{"formula": "In3AlP3As", "sg": "R3m, rhombohedral", "case": "neutral P-on-As antisite defect (next to 3 Al and 1 In), 48-atom cell", "xc": "r²SCAN", "average outward relaxation of the first-neighbor shell around the defect [Å]": -0.060, "maximum atomic displacement in the host lattice [Å]": 0.063}
{"formula": "CaYAgIn", "sg": "F-43m, cubic", "case": "neutral Ag-on-Ca antisite defect, 32-atom cell", "xc": "r²SCAN", "average outward relaxation of the first-neighbor shell around the defect [Å]": -0.174, "maximum atomic displacement in the host lattice [Å]": 0.193}
{"formula": "InAl2BN4", "sg": "P-42m, tetragonal", "case": "neutral N-site vacancy, 32-atom cell", "xc": "HSE", "remark": "doubtful: the result may have an error that comes from the set-up or the analysis", "average outward relaxation of the first-neighbor shell around the defect [Å]": 0.326}
{"formula": "GeSi12C3", "sg": "P1, triclinic", "case": "neutral Si-site vacancy (site 4 of 12), 32-atom cell", "xc": "r²SCAN", "remark": "doubtful: the result may have an error that comes from the set-up or the analysis", "average outward relaxation of the first-neighbor shell around the defect [Å]": -0.032}
{"formula": "orthorhombic KCNS", "case": "neutral K-site vacancy, 32-atom cell", "xc": "r²SCAN", "average outward relaxation of the first-neighbor shell around the defect [Å]": 0.226, "maximum atomic displacement in the host lattice [Å]": 0.276}
{"formula": "W3MoSe3Te5", "sg": "Cm", "case": "neutral Se vacancy (site 2 of 3), 24-atom cell", "xc": "r2SCAN+rVV10", "average outward relaxation of the first-neighbor shell around the defect [Å]": -0.097, "maximum atomic displacement in the host lattice [Å]": 0.137}
{"formula": "Mg3Cd2Zn3O8", "sg": "Pm, monoclinic", "case": "neutral Cd-site vacancy (site 2 of 2), 32-atom cell", "xc": "r²SCAN", "average outward relaxation of the first-neighbor shell around the defect [Å]": 0.134, "maximum atomic displacement in the host lattice [Å]": 0.180}
{"formula": "ScPd2Ni", "sg": "P4/mmm, tetragonal", "case": "neutral Sc-site vacancy, 32-atom cell", "xc": "GGA-PBEsol", "average outward relaxation of the first-neighbor shell around the defect [Å]": -0.055, "maximum atomic displacement in the host lattice [Å]": 0.076}